First-principles data

monoclinic ordered Ta0.5Nb0.5P (No. 5) was studied in PET-OMat-S (machine-learned potential), where its ΔH_f equals -1.0 eV atom⁻¹.
Within rSCAN, NiCu3Al3 (Cm) (remark: doubtful: it includes the strain energy of another functional's geometry) is found to have a ΔH_f of -0.3 eV atom⁻¹.
Within LDA, KMgLaWO6 (F-43m) (remark: doubtful: it includes the strain energy of another functional's geometry) is found to have a ΔH_f of -3.0 eV atom⁻¹.
Within revTPSS, rhombohedral Li2PbTeO6 (No. 146) (remark: doubtful: it includes the strain energy of another functional's geometry) is found to have a ΔH_f of -1.4 eV atom⁻¹.
Within LDA, hexagonal Mn3Fe3Sn2 (No. 187) is found to have a ΔH_f of 0.1 eV atom⁻¹.
Within PET-OMAD-S (machine-learned potential), monoclinic TaWMoP3 (No. 8) is found to have a ΔH_f of -0.8 eV atom⁻¹.
YZn2Si2 (P-3m1) was studied in PET-OMat-S (machine-learned potential), where its ΔH_f equals -0.3 eV atom⁻¹.
Within PBEsol, cubic ordered ZnTe0.75Se0.25 (No. 215) is found to have a ΔH_f of -0.5 eV atom⁻¹.
Within PBE+D3(BJ), trigonal ZrS2 (No. 164) is found to have a ΔH_f of -1.7 eV atom⁻¹. In the lab, it shows a formation enthalpy of -577.4 kJ/mol, or -1.995 eV/atom (hexagonal, 298 K).
Within MACE-MPA-0 (machine-learned potential), tetragonal LaNbC2 (No. 123) is found to have a ΔH_f of 0.2 eV atom⁻¹.
Within MACE-MPA-0 (machine-learned potential), tetragonal Co2PtNiAl4 (No. 123) is found to have a ΔH_f of -0.7 eV atom⁻¹.
rock-salt LaSe (Fm-3m) was studied in PBE, where its ΔH_f equals -2.0 eV atom⁻¹. When it is measured, the formation enthalpy is -398.5 kJ/mol (298.15 K, derived from measured atomisation enthalpy, Knudsen effusion mass spectrometry).
Within PBEsol, B2 VMn is found to have a ΔH_f of -0.3 eV atom⁻¹.
Within PBE, TiGe2O6 (C2) (remark: doubtful: it includes the strain energy of another functional's geometry) is found to have a ΔH_f of -2.0 eV atom⁻¹.
monoclinic CdPb2Te3 (No. 5) was studied in PBEsol, where its ΔH_f equals -0.3 eV atom⁻¹.
Within r2SCAN, tetragonal TaIrCo2 (No. 123) is found to have a ΔH_f of -0.3 eV atom⁻¹.
monoclinic Sc6BN7 (No. 12) was studied in PBE (remark: doubtful: it includes the strain energy of another functional's geometry), where its ΔH_f equals -1.6 eV atom⁻¹.
rhombohedral TiAlO3 (No. 155) was studied in PBEsol, where its ΔH_f equals -3.0 eV atom⁻¹.
tetragonal Ca2YFe3O8 (No. 123) was studied in PBE+U, where its ΔH_f equals -2.6 eV atom⁻¹.
tetragonal ordered Hf0.5Zr0.5N (No. 129) was studied in PBEsol, where its ΔH_f equals -2.0 eV atom⁻¹.
Within PET-MAD-S 1.6 (machine-learned potential), rhombohedral ordered Ge0.2Si0.8C (No. 160) is found to have a ΔH_f of -0.2 eV atom⁻¹.
trigonal PdZr3Ni2Si3 (No. 156) was studied in SevenNet-0 (machine-learned potential), where its ΔH_f equals -0.5 eV atom⁻¹.
Within MACE-MPA-0 (machine-learned potential), orthorhombic WIn2B2 (No. 44) is found to have a ΔH_f of 0.5 eV atom⁻¹.
Ti4NbN5 (R-3m) was studied in PBE (remark: doubtful: it includes the strain energy of another functional's geometry), where its ΔH_f equals -1.6 eV atom⁻¹.
Within MACE-MPA-0 (machine-learned potential), orthorhombic ordered Al0.375Ga0.625N (No. 25) (remark: doubtful: it includes the strain energy of another functional's geometry) is found to have a ΔH_f of -0.5 eV atom⁻¹.
Within SevenNet-l3i5+D3(BJ) (machine-learned potential), trigonal PbZn3Te4 (No. 156) is found to have a ΔH_f of -0.3 eV atom⁻¹.
rhombohedral Li2SnWO6 (No. 146) was studied in PBE, where its ΔH_f equals -2.0 eV atom⁻¹.
rhombohedral AsSb3Se2Te4 (No. 160) was studied in LDA (remark: doubtful: it includes the strain energy of another functional's geometry), where its ΔH_f equals -0.1 eV atom⁻¹.
Within WC, trigonal Ge2Ga2Se5 (No. 164) (remark: doubtful: it includes the strain energy of another functional's geometry) is found to have a ΔH_f of -0.4 eV atom⁻¹.
Within PET-OMat-S (machine-learned potential), rhombohedral HfTa4C5 (No. 166) is found to have a ΔH_f of -0.7 eV atom⁻¹.
Within PBE+U, orthorhombic GdFe2SiC (No. 63) is found to have a ΔH_f of -0.5 eV atom⁻¹.
GeSb2Se2Te2 (Imm2) was studied in SevenNet-l3i5 (machine-learned potential), where its ΔH_f equals -0.1 eV atom⁻¹.